Simulation summary

amorphous oxide of In and Ga in the atomic ratio 3:1, hydroxyl's O at an O vacancy holding two H (charge +2) | LAK on r2SCAN geometries (remark: such values missed their lab check; a learned potential made the glass; some sites include a lasting rearrangement of the glass) | mean abs(C_Q) of ¹⁷O over 4 sites: 5.50 MHz | 4-site minimum of the magnitude of C_Q = eQV_zz/h for O-17: 4.76 MHz | largest absolute ¹⁷O NQCC (C_Q) of 4 oxygen sites: 6.54 MHz | site-to-site variation in the absolute ¹⁷O quadrupole coupling constant C_Q (1σ, 4 sites): 0.77 MHz